Calculated properties

tetragonal La1 Mg4 Pd2 [#136] / r²SCAN / cell volume per atom: 21 Å3/atom